Relaxed structures from a DFT study of interstitial C in Ga3AlP4 (P-43m)

They can include metastable forms and reference structures, such as a clean host or a free molecule. Learned potentials proposed many of the starting structures, and made any amorphous part.

A periodic cell (Al6CGa18P24, charge -1, net moment 1 μB), relaxed in DD-RSH-CAM with forces of up to 0.15 eV/Å left:
49
Lattice="-5.4595 -5.4595 5.4595 -5.4595 5.4595 5.4595 -5.4595 0 -10.9189" pbc="T T T"
P -6.835 1.299 -6.9
Al -10.908 -5.397 -5.451
Ga -8.214 -2.689 -5.476
Al -5.423 -0.01 -5.521
Ga -8.284 2.532 -5.507
P -9.655 -3.944 -4.084
P -6.81 -1.326 -4.138
P -9.65 1.288 -4.093
P -4.037 1.291 -4.11
Ga -10.906 2.796 -2.785
Ga -5.474 -2.689 -2.734
Ga -10.994 -2.616 -2.678
Ga -8.209 -0.02 -2.738
Ga -2.687 -0.026 -2.737
Ga -5.433 2.54 -2.68
P -9.476 4.151 -1.463
P -4.109 -1.326 -1.362
P -12.3 1.479 -1.441
P -6.854 -3.954 -1.289
P -14.991 -1.34 -1.318
P -9.643 -1.224 -1.308
P -6.852 1.306 -1.31
Ga -8.275 -2.625 0.033
Al -5.48 -0.012 0.036
Ga -8.147 2.807 -0.032
Al -11.013 0.225 0.071
P -11.938 -1.949 0.978
P -9.505 1.492 1.349
P -6.854 -1.331 1.403
C -12.324 -0.293 1.387
P -4.11 1.371 1.353
P -6.758 4.119 1.355
Ga -5.487 -2.709 2.734
Ga -2.732 -0.029 2.665
Ga -8.227 0.053 2.711
Ga -13.635 0.239 2.689
Ga -5.427 2.757 2.747
P -9.622 -1.339 4.042
P -6.837 -4.077 4.1
P -4.123 -1.327 4.075
P -6.838 1.387 4.079
Ga -8.248 -2.698 5.428
Al -5.531 -0.018 5.44
Al -10.943 0.059 5.427
Ga -8.207 2.744 5.431
P -6.82 4.115 6.748
P -6.91 -1.331 6.81
P -9.583 1.397 6.809
Ga -8.215 0.052 8.195

A periodic cell (Al6CGa18P24, charge -2), relaxed in DD-RSH-CAM with forces of up to 0.14 eV/Å left:
49
Lattice="-5.4595 -5.4595 5.4595 -5.4595 5.4595 5.4595 -5.4595 0 -10.9189" pbc="T T T"
P -6.832 1.285 -6.911
Ga -8.203 -2.703 -5.474
Al -5.415 -0.014 -5.528
Ga -8.256 2.514 -5.49
Al -10.88 -5.389 -5.449
P -9.66 -3.923 -4.07
P -6.813 -1.318 -4.136
P -9.659 1.271 -4.098
P -4.027 1.274 -4.109
Ga -10.894 2.808 -2.798
Ga -5.48 -2.702 -2.743
Ga -11.01 -2.603 -2.678
Ga -8.223 -0.026 -2.724
Ga -2.674 -0.033 -2.741
Ga -13.668 0.064 -2.708
Ga -5.456 2.517 -2.703
P -12.277 1.495 -1.451
P -9.462 4.16 -1.47
P -4.11 -1.331 -1.37
P -6.867 -3.934 -1.277
P -14.973 -1.348 -1.307
P -9.669 -1.22 -1.29
P -6.849 1.286 -1.295
Ga -8.286 -2.614 0.045
Al -5.482 -0.026 0.044
Ga -8.131 2.818 -0.034
Al -11.05 0.219 0.101
P -11.981 -1.919 1.025
P -9.504 1.506 1.325
P -6.861 -1.331 1.419
C -12.33 -0.269 1.387
P -4.109 1.364 1.353
P -6.731 4.12 1.354
Ga -5.485 -2.712 2.735
Ga -2.72 -0.039 2.655
Ga -8.252 0.061 2.702
Ga -13.612 0.243 2.672
Ga -5.411 2.754 2.757
P -9.638 -1.348 4.026
P -6.83 -4.078 4.104
P -4.116 -1.331 4.076
P -6.843 1.383 4.073
Ga -8.264 -2.699 5.415
Al -5.538 -0.025 5.438
Al -10.943 0.068 5.407
Ga -8.204 2.742 5.426
P -6.807 4.116 6.725
P -6.932 -1.328 6.806
P -9.581 1.397 6.806

A periodic cell (Al6CGa18P24, charge +4), relaxed in DD-RSH-CAM with forces of up to 0.10 eV/Å left:
49
Lattice="-5.4595 -5.4595 5.4595 -5.4595 5.4595 5.4595 -5.4595 0 -10.9189" pbc="T T T"
P -6.428 -0.925 -9.704
Ga -8.125 0.104 -8.171
P -9.478 -1.262 -6.827
P -6.777 1.397 -6.787
Ga -8.203 -2.693 -5.495
Al -5.502 -0.009 -5.405
Al -10.86 0.069 -5.435
Ga -8.179 2.742 -5.418
C -11.07 -4.875 -4.892
P -9.651 -4.128 -4.131
P -6.872 -1.377 -4.056
P -12.221 -1.331 -4.121
P -9.531 1.404 -4.065
Ga -3.017 -0.157 -2.933
Ga -13.588 0.028 -2.749
Ga -8.184 0.03 -2.688
Ga -10.797 2.82 -2.704
Ga -10.956 -2.623 -2.638
P -4.181 -1.394 -1.366
P -12.273 1.443 -1.407
P -9.518 -1.341 -1.322
P -6.82 1.378 -1.306
P -9.528 4.129 -1.245
Ga -8.16 -2.728 0.016
Al -5.556 -0.082 0.023
Al -10.923 0.046 -0.026
Ga -8.182 2.704 0.074
P -3.99 1.202 1.182
P -12.289 -1.305 1.35
P -9.616 -4.005 1.368
P -9.56 1.348 1.384
P -6.83 -1.437 1.487
P -6.737 4.106 1.487
Ga -5.208 2.532 2.576
Ga -8.2 0.013 2.745
Ga -10.987 2.658 2.696
Ga -10.968 -2.672 2.787
Ga -5.348 -2.693 2.847
Ga -13.689 -0.05 2.765
P -9.538 -1.349 4.128
P -12.316 1.336 4.104
P -6.733 1.422 4.065
Al -6.294 4.385 4.226
P -6.449 -4.177 4.544
Ga -8.33 2.602 5.315
Ga -8.181 -2.666 5.512
Al -10.909 0.034 5.479
P -9.541 1.385 6.881
P -9.473 -1.458 9.428

A periodic cell (Al6CGa18P24, charge +3, net moment 1 μB), relaxed in DD-RSH-CAM with forces of up to 0.11 eV/Å left:
49
Lattice="-5.4595 -5.4595 5.4595 -5.4595 5.4595 5.4595 -5.4595 0 -10.9189" pbc="T T T"
P -6.532 -0.936 -9.624
Ga -8.176 0.099 -8.142
P -9.498 -1.293 -6.805
P -6.76 1.374 -6.789
Ga -8.226 -2.747 -5.481
Al -10.879 0.049 -5.44
Al -5.477 -0.024 -5.393
Ga -8.144 2.706 -5.415
C -11.141 -4.916 -4.94
P -9.708 -4.134 -4.136
P -6.878 -1.395 -4.073
P -12.227 -1.346 -4.113
P -9.536 1.389 -4.072
Ga -2.889 -0.127 -2.821
Ga -13.571 0.049 -2.78
Ga -10.91 -2.668 -2.67
Ga -8.187 0.01 -2.695
Ga -10.804 2.824 -2.727
Ga -5.493 2.768 -2.685
P -6.874 -4.111 -1.381
P -4.175 -1.392 -1.369
P -12.267 1.447 -1.418
P -9.535 -1.339 -1.319
P -6.821 1.365 -1.322
P -9.523 4.127 -1.274
Ga -8.177 -2.731 0.017
Al -5.548 -0.086 0.015
Al -10.923 0.049 -0.026
Ga -8.169 2.72 0.051
P -4.038 1.222 1.219
P -12.278 -1.32 1.349
P -9.571 -4.045 1.405
P -9.552 1.36 1.372
P -6.737 4.116 1.431
P -6.829 -1.444 1.476
Ga -5.317 2.55 2.566
Ga -13.704 -0.037 2.715
Ga -8.196 0.014 2.738
Ga -10.975 2.672 2.696
Ga -5.357 -2.717 2.839
P -9.556 -1.331 4.115
P -6.759 1.403 4.078
Al -6.069 4.519 4.404
P -6.557 -4.111 4.535
Ga -8.247 2.704 5.348
Ga -8.238 -2.65 5.527
Al -10.911 0.062 5.454
P -9.518 1.415 6.851
P -9.395 -1.528 9.363

A periodic cell (Al6CGa18P24), relaxed in DD-RSH-CAM with forces of up to 0.18 eV/Å left:
49
Lattice="-5.4595 -5.4595 5.4595 -5.4595 5.4595 5.4595 -5.4595 0 -10.9189" pbc="T T T"
P -6.835 1.309 -6.809
Ga -8.22 -2.761 -5.458
Ga -8.194 2.673 -5.457
Al -10.844 5.342 -5.455
Al -5.481 0.016 -5.384
P -9.592 -4.124 -4.091
P -12.24 -1.421 -4.113
P -6.876 -1.372 -4.089
P -9.589 1.34 -4.085
P -4.201 1.416 -3.947
Ga -10.936 -2.772 -2.693
Ga -5.547 -2.714 -2.679
Ga -8.29 -0.078 -2.709
Ga -2.771 -0.041 -2.748
Ga -10.937 2.715 -2.696
Ga -5.705 2.68 -2.546
P -14.919 -1.381 -1.392
P -12.313 1.338 -1.361
P -7.024 -3.962 -1.336
P -9.667 -1.372 -1.302
P -4.12 -1.385 -1.348
P -6.982 1.218 -1.266
P -9.602 4.094 -1.305
Al -5.479 -0.044 0.025
Ga -8.337 -2.668 0.116
Al -11.01 -0.029 0.058
Ga -8.277 2.683 0.053
P -4.07 1.34 1.318
P -6.861 4.091 1.316
P -12.365 -1.399 1.404
P -6.843 -1.376 1.428
P -9.653 1.337 1.442
Ga -5.361 2.829 2.644
Ga -5.401 -2.798 2.669
Ga -2.741 -0.037 2.724
Ga -8.018 0.222 2.713
Ga -13.708 -0.003 2.764
P -6.649 -4.309 3.995
C -10.483 -1.306 4.018
P -4.111 -1.401 4.08
P -6.662 1.501 4.079
P -8.86 -1.201 4.445
Al -11.128 0.035 5.28
Ga -7.904 -3.039 5.445
Al -5.454 -0.019 5.438
Ga -8.183 2.703 5.441
P -9.585 1.264 6.687
P -6.824 4.062 6.825
Ga -8.173 -0.018 8.115

A periodic cell (Al6CGa18P24), relaxed in DD-RSH-CAM with forces of up to 0.22 eV/Å left:
49
Lattice="-5.4595 -5.4595 5.4595 -5.4595 5.4595 5.4595 -5.4595 0 -10.9189" pbc="T T T"
P -6.837 1.316 -6.809
Ga -8.214 -2.764 -5.453
Ga -8.224 2.68 -5.486
Al -10.874 5.378 -5.461
Al -5.489 0.011 -5.389
P -9.594 -4.123 -4.088
P -12.19 -1.403 -4.058
P -6.865 -1.383 -4.08
P -9.581 1.335 -4.088
P -4.198 1.414 -3.971
Ga -10.901 -2.767 -2.662
Ga -5.531 -2.734 -2.676
Ga -8.265 -0.062 -2.707
Ga -2.789 -0.018 -2.718
Ga -10.933 2.718 -2.706
Ga -5.715 2.721 -2.631
P -14.957 -1.361 -1.398
P -12.302 1.347 -1.362
P -6.993 -4.008 -1.338
P -9.626 -1.363 -1.29
P -4.119 -1.388 -1.344
P -6.949 1.263 -1.291
P -9.606 4.091 -1.302
Al -10.997 -0.025 0.047
Al -5.465 -0.023 -0.003
Ga -8.301 -2.691 0.101
Ga -8.275 2.682 0.057
P -12.4 -1.384 1.344
P -4.085 1.339 1.347
P -6.795 -1.386 1.366
P -9.633 1.314 1.445
P -6.903 4.082 1.374
Ga -5.408 -2.8 2.667
Ga -2.734 -0.041 2.727
Ga -7.984 0.162 2.683
Ga -5.393 2.815 2.67
Ga -13.711 -0.014 2.756
P -6.715 -4.228 4.038
C -10.512 -1.317 4.005
P -4.104 -1.411 4.076
P -6.682 1.468 4.088
P -8.873 -1.212 4.373
Al -11.157 -0.033 5.328
Al -5.442 -0.027 5.44
Ga -8.191 2.69 5.444
Ga -7.923 -2.967 5.556
P -9.594 1.238 6.691
P -6.827 4.062 6.812
Ga -8.169 -0.015 8.13

A periodic cell (Al6CGa18P24, net moment 2 μB), relaxed in HSE06:
49
Lattice="-5.4595 -5.4595 5.4595 -5.4595 5.4595 5.4595 -5.4595 0 -10.9189" pbc="T T T"
P -6.831 1.283 -6.921
Ga -8.337 2.497 -5.617
Al -10.91 -5.406 -5.459
Ga -8.218 -2.661 -5.491
Al -5.436 -0.021 -5.511
P -9.63 -3.951 -4.108
P -6.838 -1.324 -4.109
P -9.634 1.299 -4.093
P -4.024 1.277 -4.115
Ga -10.902 2.805 -2.789
Ga -5.458 -2.662 -2.728
Ga -10.988 -2.645 -2.704
Ga -8.242 -0.022 -2.704
Ga -2.668 -0.03 -2.736
Ga -5.327 2.498 -2.615
P -9.47 4.163 -1.475
P -15 -1.334 -1.357
P -4.087 -1.32 -1.363
P -12.305 1.493 -1.438
P -6.833 -3.955 -1.312
P -9.678 -1.284 -1.268
P -6.853 1.306 -1.314
Ga -8.243 -2.65 0.038
Al -5.469 -0.015 0.034
Ga -8.154 2.811 -0.041
Al -11.004 0.259 0.059
P -12.134 -2.037 1.185
P -4.101 1.381 1.343
P -6.767 4.111 1.344
P -6.847 -1.339 1.395
C -12.311 -0.365 1.373
P -9.508 1.498 1.357
Ga -2.74 -0.035 2.642
Ga -5.474 -2.714 2.724
Ga -8.212 0.049 2.701
Ga -13.627 0.265 2.684
Ga -5.438 2.749 2.723
P -6.826 -4.074 4.086
P -9.59 -1.335 4.057
P -4.123 -1.319 4.058
P -6.835 1.389 4.07
Ga -8.218 -2.705 5.432
Al -5.525 -0.013 5.433
Al -10.939 0.055 5.431
Ga -8.201 2.737 5.427
P -6.82 4.108 6.745
P -6.889 -1.336 6.813
P -9.57 1.393 6.806
Ga -8.197 0.054 8.18

A periodic cell (Al6CGa18P24, net moment 2 μB), relaxed in DD-RSH-CAM with forces of up to 0.15 eV/Å left:
49
Lattice="-5.4595 -5.4595 5.4595 -5.4595 5.4595 5.4595 -5.4595 0 -10.9189" pbc="T T T"
P -6.819 1.278 -6.913
Ga -8.337 2.496 -5.618
Al -10.914 -5.401 -5.453
Ga -8.221 -2.666 -5.493
Al -5.438 -0.022 -5.501
P -9.633 -3.954 -4.108
P -6.835 -1.335 -4.112
P -9.636 1.302 -4.09
P -4.024 1.275 -4.119
Ga -10.896 2.808 -2.783
Ga -5.456 -2.664 -2.723
Ga -10.991 -2.644 -2.703
Ga -8.238 -0.024 -2.712
Ga -2.674 -0.032 -2.727
Ga -5.327 2.497 -2.612
P -9.472 4.174 -1.466
P -12.303 1.491 -1.439
P -6.833 -3.958 -1.306
P -15.012 -1.332 -1.349
P -9.687 -1.271 -1.274
P -4.092 -1.322 -1.346
P -6.859 1.304 -1.315
Ga -8.255 -2.648 0.03
Al -5.474 -0.009 0.03
Ga -8.154 2.813 -0.043
Al -11.006 0.261 0.056
P -12.126 -2.034 1.178
P -4.109 1.37 1.344
P -9.516 1.499 1.349
P -6.771 4.127 1.335
P -6.847 -1.339 1.38
C -12.305 -0.364 1.37
Ga -2.739 -0.033 2.647
Ga -5.477 -2.718 2.718
Ga -8.209 0.056 2.689
Ga -13.625 0.261 2.683
Ga -5.446 2.746 2.721
P -6.825 -4.076 4.093
P -9.58 -1.33 4.054
P -4.128 -1.322 4.055
P -6.831 1.378 4.078
Ga -8.219 -2.708 5.441
Al -5.513 -0.012 5.433
Al -10.935 0.054 5.423
Ga -8.193 2.737 5.434
P -6.879 -1.324 6.807
P -9.57 1.384 6.801
P -6.811 4.114 6.752
Ga -8.198 0.05 8.184

A periodic cell (Al6CGa18P24, charge +1, atomic moments summing to 0.5 μB), relaxed in r2SCAN:
49
Lattice="-5.4595 -5.4595 5.4595 -5.4595 5.4595 5.4595 -5.4595 0 -10.9189" pbc="T T T"
P -9.384 3.812 -6.987
P -6.798 1.233 -6.803
P -9.633 -1.344 -6.743
Ga -8.211 -2.628 -5.365
Al -5.426 -0.061 -5.422
Ga -8.151 2.553 -5.413
Al -11.065 -0.047 -5.308
P -9.492 -4.166 -4.135
P -4.085 1.351 -4.105
P -6.819 -1.34 -4.022
P -9.598 1.309 -4.035
Ga -2.709 -0.019 -2.784
Ga -10.875 -2.906 -2.701
Ga -8.207 -0.02 -2.674
Ga -5.458 2.692 -2.73
Ga -10.819 2.843 -2.746
P -9.586 -1.424 -1.379
P -4.098 -1.338 -1.437
P -6.831 1.351 -1.354
P -12.163 1.614 -1.25
P -9.47 4.123 -1.349
Ga -8.196 -2.763 -0.013
Al -10.948 -0.051 -0.025
Al -5.491 -0.061 -0.035
Ga -8.18 2.696 0.014
P -12.29 -1.43 1.341
P -4.118 1.233 1.345
P -9.595 1.333 1.341
P -6.906 -1.337 1.35
P -6.79 4.034 1.382
Ga -5.557 -2.616 2.748
Ga -2.728 -0.064 2.729
Ga -13.571 -0.018 2.725
Ga -8.265 -0.019 2.734
Ga -5.504 2.55 2.703
Ga -10.918 2.698 2.731
P -6.776 -4.151 4.038
P -9.547 -1.43 4.119
P -12.241 1.332 4.12
P -6.887 1.292 4.137
Ga -8.225 -2.905 5.415
Ga -8.167 2.832 5.364
Al -10.889 -0.052 5.487
P -9.673 1.615 6.709
P -6.744 4.112 6.746
P -6.996 -1.645 6.992
C -8.194 -1.089 8.19
Ga -8.188 0.806 8.188
Al -10.772 -0.049 10.771
